Relaxed structures from a DFT study of these cases:
- an O vacancy with added H near the interface of amorphous ZrO2 on amorphous Al2O3
- an O vacancy near the interface of amorphous ZrO2 on amorphous Al2O3

They can include metastable forms and reference structures, such as a clean host or a free molecule. Learned potentials proposed many of the starting structures, and made any amorphous part.

A periodic cell (Al52HO157Zr40, charge +1), relaxed in r2SCAN:
250
Lattice="11 0 0 0 11 0 0 0 23.5601" pbc="T T T"
O 0.685 4.483 0.147
Al 3.264 7.11 0.102
Zr 10.997 6.535 0.163
Zr 4.62 2.211 0.425
Zr 1.094 9.446 0.373
O 9.584 3.066 0.518
O 7.038 7.214 0.505
O 2.296 0.129 0.568
O 3.711 5.392 0.574
Zr 8.114 1.749 0.805
O 10.066 8.275 1.035
Zr 8 8.878 1.051
Zr 4.465 9.955 1.063
O 1.619 7.535 1.307
O 4.349 7.754 1.441
O 8.575 10.898 1.413
O 7.416 4.975 1.6
O 0.834 1.929 1.653
O 6.295 9.783 1.772
Zr 5.345 5.778 1.888
O 4.331 1.038 1.998
O 4.99 3.646 2.006
O 10.195 5.847 2.113
Zr 10.99 3.786 2.162
O 0.735 9.821 2.377
O 6.947 1.593 2.588
O 3.308 9.851 2.74
Zr 2.071 0.594 2.753
Zr 10.63 8.075 3.036
O 1.603 4.303 3.091
O 8.497 8.921 3.109
Zr 2.971 7.92 3.297
Zr 8.302 5.356 3.39
O 3.935 6.136 3.399
O 6.645 6.715 3.385
Zr 7.447 10.768 3.448
Zr 5.191 2.379 3.59
O 9.495 3.619 3.59
O 1.229 7.071 3.978
O 9.09 0.783 4.14
O 3.291 1.613 4.103
O 6.942 3.935 4.21
O 0.961 0.814 4.434
O 9.411 6.973 4.396
O 6.034 9.588 4.446
Zr 2.663 4.97 4.614
O 4.408 3.898 4.72
Zr 7.468 7.954 4.872
O 10.888 9.013 4.935
Zr 8.359 2.518 5.019
O 6.503 1.47 5.188
O 3.441 8.392 5.215
Zr 10.398 10.89 5.489
O 8.429 9.771 5.602
O 1.797 3.453 5.726
O 7.572 5.99 5.686
Zr 2.34 1.477 5.947
Zr 5.854 4.777 5.973
Zr 10.999 7.181 6.001
Zr 4.794 9.541 6.131
O 1.681 5.946 6.201
O 4.139 0.51 6.339
O 9.984 1.942 6.3
O 10.283 5.225 6.345
O 4.231 5.96 6.451
O 7.708 3.497 6.721
O 6.521 8.36 6.657
O 1.3 10.931 6.719
O 4.877 3.374 7.235
Zr 0.823 4.242 7.36
O 1.15 8.165 7.399
Zr 5.807 1.543 7.463
Zr 8.53 5.272 7.519
Zr 2.967 6.981 7.621
O 9.419 7.393 7.619
Zr 7.834 9.755 7.558
O 9.933 10.474 7.559
O 7.815 0.86 7.772
O 5.854 10.435 7.872
O 1.59 2.364 7.975
O 6.472 5.423 7.955
O 3.776 8.845 7.99
Zr 9.585 1.678 8.307
O 10.036 3.796 8.446
Zr 0.764 9.958 8.375
O 1.583 5.656 8.658
O 4.123 1.152 8.992
Zr 5.149 4.412 9.052
O 6.262 2.599 9.18
O 8.633 5.676 9.547
O 4.029 6.329 9.486
O 8.398 9.234 9.49
Zr 4.423 10.154 9.511
O 10.95 0.735 9.571
Zr 9.559 7.524 9.737
Zr 2.334 1.937 9.824
O 3.308 3.756 9.816
O 2.226 10.533 9.765
O 0.179 8.736 9.962
O 9.021 2.299 10.236
O 5.83 8.599 10.228
O 6.027 0.078 10.578
O 0.894 3.741 10.57
Zr 9.678 4.203 10.671
Zr 2.178 5.435 10.677
Zr 5.65 1.991 11.047
O 5.74 4.116 11.027
O 10.615 6.158 11.103
O 2.244 7.474 11.063
Zr 7.355 9.691 11.201
Zr 4.464 7.476 11.263
O 3.768 9.438 11.42
Zr 10.216 1.067 11.534
O 3.765 1.686 11.548
Zr 1.643 9.334 11.45
O 1.362 1.524 11.77
O 8.752 7.938 11.767
O 8.269 0.393 11.951
O 3.759 5.738 12.107
O 8.295 4.576 12.182
O 6.259 6.675 12.178
O 10.938 10.237 12.249
Al 6.545 4.942 12.277
O 10.357 3 12.405
Al 1.079 3.35 12.359
Al 10.12 7.01 12.591
O 1.498 5.092 12.777
O 6.42 2.051 12.942
Al 2.761 1.247 12.97
H 0.4 7.821 13.131
Al 7.472 7.435 13.2
O 6.922 9.153 13.15
O 2.075 10.43 13.386
Al 8.05 1.316 13.551
O 2.223 2.876 13.673
Al 2.918 6.052 13.684
O 9.819 0.807 13.821
O 8.916 6.443 13.813
O 4.173 0.587 13.916
O 3.504 7.973 13.926
O 6.621 4.624 14.018
Al 8.396 4.555 14.124
Al 0.277 10.682 14.053
Al 5.578 1.471 14.413
Al 3.516 9.904 14.405
O 8.598 2.817 14.456
O 6.987 0.409 14.741
O 4.415 5.717 14.681
O 6.672 7.351 14.923
Al 6.775 9.636 14.867
Al 10.205 2.132 15.049
Al 1.629 3.934 15.034
O 0.835 1.152 15.11
Al 4.808 7.449 15.133
O 10.855 3.862 15.346
Al 5.475 4.528 15.329
O 2.023 5.673 15.262
O 5.063 9.385 15.36
O 10.76 9.604 15.354
O 5.232 2.772 15.562
O 8.191 9.131 15.806
O 8.419 5.167 15.951
Al 8.187 7.25 16.042
O 2.928 10.589 15.965
Al 2.141 1.167 16.297
O 2.422 3.018 16.279
O 9.968 7.048 16.385
O 9.596 1.199 16.454
Al 9.286 10.384 16.517
Al 10.244 5.179 16.582
Al 0.044 8.427 16.664
O 4.229 7.271 16.817
Al 2.303 6.189 16.994
O 5.855 4.849 17.07
Al 4.263 10.201 17.171
O 5.205 0.653 17.308
Al 5.479 2.318 17.323
O 1.602 7.854 17.324
O 7.214 2.786 17.531
Al 7.644 4.598 17.499
O 0.724 5.429 17.513
O 7.335 7.092 17.638
Al 8.492 1.61 17.734
O 10.344 9.687 17.783
O 7.988 10.931 17.783
Al 5.579 7.532 17.943
O 2.445 1.403 17.998
Al 2.546 3.255 18.047
O 9.562 4.307 18.063
O 3.18 5.078 18.104
O 5.534 9.268 18.117
O 2.963 9.977 18.442
O 4.404 3.062 18.599
Al 4.896 4.896 18.649
Al 2.091 8.568 18.881
Al 6.874 10.15 18.867
O 1.121 3.462 19.138
Al 0.129 4.983 19.197
O 7.59 5.048 19.237
O 9.108 1.997 19.311
O 5.289 6.529 19.337
Al 7.975 6.89 19.428
Al 10.653 10.316 19.419
Al 2.642 0.408 19.512
O 9.708 6.774 19.627
O 7.641 8.773 19.675
O 0.818 0.551 19.808
Al 8.783 3.776 19.767
O 0.627 8.907 19.817
O 6.645 0.36 20.233
O 1.097 6.17 20.165
O 3.01 7.858 20.18
Al 0.944 2.242 20.408
O 2.705 1.95 20.49
O 5.298 4.383 20.455
Al 3.934 3.16 20.625
Al 10.963 7.475 20.589
O 9.392 10.72 20.557
Al 8.211 1.216 20.694
O 10.216 4.187 20.73
O 3.707 10.576 20.798
O 7.785 2.978 21.029
Al 2.657 6.259 21.019
Al 5.679 6.037 21.174
O 7.239 6.895 21.162
O 2.945 4.483 21.372
Al 7.22 8.633 21.388
Al 3.934 8.814 21.397
Al 5.25 0.222 21.451
O 5.036 2.169 21.612
O 5.638 9.311 21.683
Al 6.348 3.417 21.845
O 4.296 6.913 21.947
O 0.403 2.378 22.11
O 0.013 8.014 22.286
Al 9.481 10.576 22.311
O 8.41 0.959 22.474
Al 10.302 3.824 22.55
O 6.338 5.026 22.592
O 8.357 9.241 22.59
O 1.921 6.328 22.677
O 9.371 5.47 22.942
Al 2.456 4.52 23.141
O 3.08 8.888 23.057
O 0.018 10.918 23.062
O 5.092 0.304 23.235
O 2.736 2.748 23.45
Al 1.241 1.51 23.488
O 6.559 2.675 23.509
Al 7.7 5.673 23.513

A periodic cell (Al52HO157Zr40, charge +1), relaxed in r2SCAN:
250
Lattice="11 0 0 0 11 0 0 0 23.5601" pbc="T T T"
O 0.688 4.498 0.136
Al 3.273 7.123 0.077
Zr 0.004 6.545 0.157
Zr 4.606 2.249 0.418
Zr 1.095 9.45 0.366
O 9.592 3.085 0.52
O 3.713 5.4 0.549
O 7.039 7.229 0.526
O 2.301 0.135 0.568
Zr 8.108 1.78 0.82
O 10.065 8.27 1.042
Zr 4.458 9.975 1.033
Zr 8.011 8.891 1.063
O 1.631 7.537 1.294
O 4.353 7.767 1.414
O 8.561 10.918 1.426
O 7.432 4.967 1.584
O 0.833 1.923 1.657
O 6.285 9.796 1.763
Zr 5.349 5.787 1.86
O 4.326 1.065 1.989
O 4.991 3.666 1.997
Zr 10.987 3.782 2.145
O 10.207 5.848 2.113
O 0.752 9.793 2.385
O 6.952 1.613 2.599
O 3.327 9.858 2.72
Zr 2.075 0.582 2.751
O 1.623 4.304 3.029
Zr 10.636 8.033 3.036
O 8.486 8.921 3.113
Zr 2.956 7.92 3.246
Zr 8.289 5.331 3.381
O 3.932 6.143 3.366
O 6.643 6.687 3.372
Zr 7.4 10.762 3.425
Zr 5.17 2.382 3.579
O 9.483 3.583 3.568
O 1.237 7.027 3.938
O 3.293 1.583 4.113
O 9.047 0.707 4.191
O 6.936 3.92 4.211
O 0.97 0.739 4.448
O 9.393 6.945 4.39
O 6.042 9.565 4.465
Zr 2.647 4.984 4.56
O 4.391 3.91 4.694
Zr 7.456 7.933 4.867
O 10.92 8.957 4.941
Zr 8.336 2.486 5.003
O 6.451 1.458 5.157
O 3.415 8.375 5.173
Zr 10.402 10.819 5.489
O 1.782 3.396 5.613
O 8.479 9.629 5.649
O 7.529 5.974 5.702
Zr 2.336 1.418 5.953
Zr 5.827 4.747 5.969
Zr 10.941 7.146 6.026
Zr 4.767 9.449 6.14
O 10.042 1.934 6.241
O 1.636 5.909 6.162
O 4.143 0.422 6.312
O 10.224 5.194 6.311
O 4.202 5.934 6.45
O 7.741 3.46 6.707
O 6.489 8.302 6.66
O 1.303 10.873 6.757
O 4.869 3.283 7.194
Zr 0.788 4.14 7.21
Zr 5.759 1.425 7.405
O 1.108 8.08 7.443
Zr 8.499 5.27 7.508
O 7.782 0.778 7.572
Zr 2.918 6.903 7.644
Zr 7.818 9.659 7.573
O 9.938 10.442 7.568
O 9.356 7.354 7.661
O 1.652 2.353 7.915
O 5.829 10.358 7.934
O 6.442 5.321 7.969
O 3.746 8.759 7.984
Zr 9.546 1.567 8.185
O 10.062 3.684 8.386
Zr 0.776 9.873 8.415
O 1.59 5.473 8.56
O 4.011 1.027 8.934
Zr 5.127 4.259 9.029
O 6.171 2.426 9.188
O 0.021 0.76 9.497
O 8.644 5.555 9.549
O 4.092 6.111 9.453
O 8.41 9.302 9.519
Zr 4.356 10.065 9.533
Zr 2.282 1.819 9.8
O 2.21 10.429 9.836
O 3.258 3.68 9.85
Zr 9.495 7.471 9.889
O 8.843 2.139 10.029
O 0.073 8.762 10.028
O 5.807 8.489 10.166
Zr 9.638 3.928 10.445
O 2.283 7.435 10.439
Zr 2.096 5.367 10.535
O 0.81 3.705 10.627
O 5.878 10.975 10.7
O 5.829 4.091 11.024
O 10.716 6.117 11.032
Zr 5.625 1.917 11.08
Zr 4.486 7.296 11.12
Zr 7.293 9.595 11.205
Zr 10.201 0.75 11.422
O 3.711 1.651 11.494
Zr 1.637 9.072 11.51
O 3.746 9.181 11.462
O 8.483 7.8 11.641
O 1.275 1.431 11.773
O 8.259 0.3 11.94
O 10.091 2.648 12.142
O 8.533 4.713 12.199
O 3.264 5.862 12.236
O 6.186 6.592 12.245
Al 6.703 4.902 12.256
O 10.965 10.056 12.338
Al 0.781 3.159 12.363
Al 10.104 5.838 12.658
Al 2.727 1.276 12.942
O 6.52 2.118 12.9
H 1.445 7.563 13.019
O 0.412 4.757 13.196
Al 7.502 7.409 13.204
O 6.955 9.137 13.201
O 2.133 10.491 13.4
Al 8.151 1.345 13.493
O 2.138 2.975 13.525
Al 2.885 6.565 13.843
O 4.239 0.708 13.86
O 9.844 0.756 13.867
O 8.941 6.401 13.89
O 6.64 4.618 14.016
O 3.616 8.208 14.141
Al 0.333 10.676 14.084
Al 5.652 1.575 14.388
Al 8.367 4.559 14.356
Al 3.597 10.047 14.437
O 8.663 2.83 14.458
O 7.051 0.506 14.715
O 4.418 5.901 14.707
Al 1.463 4.096 14.855
Al 6.855 9.751 14.871
O 6.74 7.349 14.97
O 0.864 1.205 15.088
Al 10.225 2.113 15.129
O 1.945 5.828 15.209
Al 4.927 7.589 15.244
Al 5.428 4.639 15.314
O 10.82 9.635 15.412
O 10.793 3.835 15.546
O 5.189 9.542 15.468
O 5.249 2.855 15.553
O 8.223 9.198 15.841
O 3.037 10.779 15.961
O 8.397 5.186 16.061
Al 8.192 7.342 16.115
Al 2.189 1.329 16.241
O 2.369 3.192 16.163
O 9.953 7.078 16.443
O 9.628 1.223 16.529
Al 9.317 10.426 16.569
Al 10.225 5.199 16.671
Al 0.043 8.451 16.705
O 4.303 7.399 16.887
Al 2.249 6.25 16.979
O 5.84 4.898 17.082
Al 4.337 10.314 17.183
Al 5.485 2.43 17.334
O 1.619 7.916 17.333
O 5.265 0.762 17.416
O 0.719 5.499 17.547
O 7.232 2.855 17.566
Al 7.605 4.661 17.58
O 7.341 7.164 17.703
Al 8.493 1.658 17.78
O 10.334 9.691 17.832
O 8.008 10.978 17.827
O 2.46 1.545 17.945
Al 2.509 3.387 17.961
Al 5.601 7.644 18.038
O 3.175 5.179 18.057
O 9.578 4.383 18.164
O 5.537 9.371 18.218
O 2.968 10.072 18.398
O 4.375 3.167 18.591
Al 4.867 4.985 18.646
Al 2.133 8.65 18.873
Al 6.896 10.228 18.926
O 1.148 3.541 19.146
Al 0.139 5.042 19.238
O 9.112 2.059 19.349
O 7.595 5.117 19.303
O 5.289 6.584 19.381
Al 10.676 10.369 19.437
Al 2.656 0.5 19.455
Al 7.996 6.956 19.485
O 0.829 0.631 19.745
O 9.724 6.855 19.68
O 7.644 8.83 19.725
Al 8.803 3.839 19.813
O 0.68 8.983 19.842
O 1.114 6.238 20.171
O 3.041 7.91 20.162
O 6.674 0.423 20.287
Al 0.963 2.301 20.397
O 2.716 1.988 20.488
O 5.314 4.425 20.454
Al 3.942 3.205 20.584
Al 0.003 7.553 20.607
O 9.423 10.774 20.582
Al 8.237 1.273 20.735
O 10.248 4.24 20.761
O 3.719 10.626 20.767
Al 2.676 6.306 21.012
O 7.82 3.04 21.088
Al 5.685 6.071 21.19
O 7.241 6.942 21.209
O 2.952 4.521 21.347
Al 7.211 8.679 21.429
Al 3.933 8.874 21.387
Al 5.243 0.282 21.451
O 5.034 2.217 21.6
O 5.63 9.358 21.717
Al 6.344 3.455 21.851
O 4.293 6.946 21.95
O 0.403 2.391 22.101
O 0.05 8.074 22.31
Al 9.492 10.608 22.332
O 8.425 0.989 22.503
Al 10.31 3.839 22.557
O 6.325 5.058 22.614
O 8.371 9.272 22.609
O 1.92 6.346 22.665
O 9.374 5.497 22.946
O 3.073 8.913 23.043
Al 2.454 4.538 23.116
O 0.025 10.948 23.084
O 5.079 0.349 23.231
O 2.722 2.766 23.436
Al 1.238 1.515 23.483
O 6.555 2.693 23.511
Al 7.706 5.7 23.509

A periodic cell (Al52HO157Zr40, charge +3), relaxed in r2SCAN:
250
Lattice="11 0 0 0 11 0 0 0 23.5601" pbc="T T T"
O 0.703 4.479 0.144
Al 3.268 7.112 0.104
Zr 0.016 6.529 0.166
Zr 4.612 2.213 0.419
Zr 1.106 9.436 0.379
O 9.601 3.067 0.526
O 7.058 7.219 0.5
O 2.312 0.116 0.585
O 3.724 5.387 0.558
Zr 8.121 1.762 0.831
O 10.088 8.266 1.046
Zr 8.024 8.873 1.066
Zr 4.461 9.957 1.066
O 1.659 7.527 1.284
O 4.365 7.755 1.436
O 8.581 10.9 1.432
O 7.43 4.957 1.582
O 0.851 1.916 1.659
O 6.306 9.8 1.77
Zr 5.348 5.763 1.873
O 4.332 1.042 1.998
O 4.993 3.639 1.997
O 10.206 5.84 2.113
Zr 0.002 3.769 2.159
O 0.757 9.795 2.397
O 6.959 1.591 2.608
Zr 2.073 0.569 2.763
O 3.333 9.845 2.759
O 1.622 4.298 3.065
Zr 10.638 8.044 3.05
O 8.498 8.906 3.113
Zr 2.979 7.906 3.281
Zr 8.306 5.331 3.368
O 3.947 6.12 3.387
O 6.659 6.694 3.366
Zr 7.442 10.751 3.456
Zr 5.186 2.358 3.581
O 9.489 3.592 3.575
O 1.244 7.058 3.933
O 3.312 1.556 4.141
O 9.078 0.761 4.157
O 6.934 3.926 4.21
O 0.962 0.79 4.448
O 9.39 6.942 4.4
O 6.025 9.545 4.444
Zr 2.65 4.977 4.596
O 4.393 3.877 4.7
Zr 7.454 7.919 4.866
Zr 8.345 2.506 5.013
O 10.867 8.973 4.958
O 6.471 1.443 5.18
O 3.429 8.322 5.233
Zr 10.395 10.869 5.483
O 8.42 9.724 5.595
O 1.784 3.419 5.672
O 7.512 5.979 5.714
Zr 2.32 1.448 5.97
Zr 5.83 4.729 5.976
Zr 10.89 7.153 6.058
Zr 4.783 9.461 6.141
O 1.596 5.923 6.163
O 4.134 0.449 6.322
O 10 1.961 6.269
O 10.193 5.178 6.313
O 4.17 5.892 6.441
O 7.67 3.468 6.717
O 6.499 8.322 6.656
O 1.294 10.893 6.738
O 4.84 3.297 7.214
Zr 0.746 4.181 7.257
Zr 5.784 1.48 7.426
O 1.114 8.123 7.415
Zr 8.479 5.269 7.54
O 9.916 10.466 7.54
Zr 2.911 6.939 7.579
O 9.372 7.353 7.631
Zr 7.816 9.716 7.564
O 7.789 0.828 7.689
O 1.532 2.345 7.939
O 5.827 10.389 7.888
O 6.411 5.342 7.983
O 3.765 8.768 7.988
Zr 9.562 1.636 8.257
O 9.999 3.758 8.436
Zr 0.72 9.898 8.384
O 1.535 5.577 8.583
O 4.001 1.072 8.85
Zr 5.073 4.306 9.048
O 6.171 2.501 9.217
O 10.978 0.739 9.534
O 3.998 6.187 9.493
O 8.399 9.295 9.486
Zr 4.364 10.094 9.514
O 8.599 5.626 9.568
Zr 2.237 1.861 9.798
O 3.199 3.697 9.782
O 2.197 10.459 9.786
Zr 9.491 7.479 9.902
O 0.1 8.747 9.995
O 8.915 2.194 10.135
O 5.775 8.51 10.194
Zr 2.076 5.378 10.534
O 5.916 0.019 10.58
O 0.833 3.702 10.632
Zr 9.582 4.079 10.612
O 2.22 7.45 10.769
Zr 5.659 1.932 11.114
O 5.581 4.082 11.078
O 10.677 6.065 11.078
Zr 4.434 7.367 11.188
Zr 7.293 9.626 11.184
O 3.735 1.582 11.446
Zr 1.617 9.24 11.447
O 3.748 9.299 11.44
Zr 10.148 0.887 11.471
O 8.477 7.855 11.603
O 1.299 1.438 11.764
O 8.203 0.359 11.954
O 8.23 4.469 12.123
O 10.176 2.758 12.284
Al 6.512 4.867 12.285
O 3.297 5.793 12.277
O 6.145 6.598 12.252
O 10.922 10.129 12.294
Al 0.878 3.198 12.37
Al 2.745 1.243 12.918
Al 10.679 6.277 12.86
O 6.444 2.097 12.971
Al 7.558 7.367 13.126
H 0.644 7.589 13.142
O 0.683 4.833 13.199
O 6.969 9.114 13.165
O 2.109 10.425 13.375
Al 8.09 1.333 13.545
O 2.224 2.925 13.533
O 9.052 6.292 13.695
O 4.192 0.653 13.892
O 9.8 0.74 13.873
Al 3.078 6.35 13.92
O 6.636 4.612 14.039
Al 8.406 4.543 14.136
O 3.586 8.091 14.077
Al 0.297 10.666 14.051
Al 5.605 1.514 14.444
Al 3.565 9.966 14.412
O 8.642 2.818 14.47
O 7.018 0.457 14.747
O 4.524 5.848 14.785
Al 6.877 9.688 14.841
Al 1.526 4.047 14.85
O 6.805 7.342 14.926
O 0.873 1.181 15.041
Al 10.219 2.107 15.09
O 2.029 5.773 15.243
Al 4.982 7.57 15.229
Al 5.517 4.572 15.37
O 5.178 9.475 15.405
O 10.828 9.628 15.397
O 10.832 3.821 15.48
O 5.247 2.817 15.594
O 8.242 9.173 15.84
O 8.426 5.182 15.982
O 3.005 10.672 15.964
Al 8.218 7.308 16.104
Al 2.188 1.268 16.214
O 2.382 3.13 16.169
O 9.996 7.057 16.376
O 9.664 1.21 16.517
Al 9.337 10.41 16.546
Al 10.232 5.171 16.598
Al 0.066 8.44 16.683
O 4.343 7.407 16.876
Al 2.266 6.222 16.997
O 5.887 4.87 17.112
Al 4.351 10.232 17.16
O 5.216 0.723 17.346
O 1.635 7.888 17.337
Al 5.508 2.384 17.352
Al 7.662 4.616 17.526
O 0.716 5.474 17.526
O 7.252 2.812 17.569
O 7.382 7.141 17.697
Al 8.533 1.636 17.77
O 10.351 9.667 17.818
O 8.03 10.962 17.816
O 2.474 1.488 17.932
Al 2.54 3.347 17.953
Al 5.641 7.617 18.034
O 9.575 4.342 18.115
O 3.2 5.145 18.052
O 5.589 9.35 18.202
O 3.005 10.028 18.416
O 4.386 3.125 18.595
Al 4.897 4.954 18.65
Al 2.138 8.608 18.886
Al 6.956 10.183 18.931
O 1.154 3.522 19.115
Al 0.14 5.054 19.231
O 9.151 2.029 19.347
O 7.648 5.084 19.269
O 5.318 6.558 19.375
Al 10.679 10.342 19.427
Al 2.656 0.476 19.455
Al 8.042 6.926 19.471
O 9.78 6.771 19.649
O 0.834 0.613 19.721
O 7.718 8.794 19.723
Al 8.826 3.792 19.807
O 0.686 8.958 19.841
O 1.157 6.221 20.153
O 3.066 7.892 20.168
O 6.699 0.399 20.265
Al 0.934 2.29 20.387
O 5.349 4.399 20.44
O 2.707 1.985 20.464
Al 3.964 3.182 20.581
Al 0.028 7.519 20.61
O 9.441 10.755 20.584
Al 8.258 1.247 20.735
O 10.279 4.201 20.742
O 3.717 10.622 20.76
Al 2.707 6.286 21.02
O 7.836 3.013 21.077
Al 5.708 6.048 21.194
O 7.274 6.905 21.186
O 2.988 4.502 21.347
Al 5.276 0.254 21.439
Al 7.245 8.643 21.424
Al 3.957 8.834 21.405
O 5.05 2.183 21.585
O 5.656 9.34 21.647
Al 6.365 3.422 21.855
O 4.32 6.929 21.954
O 0.411 2.37 22.101
O 0.051 8.04 22.306
Al 9.506 10.591 22.339
O 8.434 0.969 22.506
Al 10.324 3.82 22.565
O 6.346 5.03 22.604
O 8.383 9.255 22.611
O 1.936 6.324 22.662
O 9.391 5.471 22.937
O 3.099 8.9 23.049
Al 2.47 4.519 23.12
O 0.043 10.93 23.082
O 5.07 0.302 23.217
O 2.738 2.743 23.424
Al 1.247 1.496 23.488
O 6.558 2.659 23.511
Al 7.721 5.678 23.507
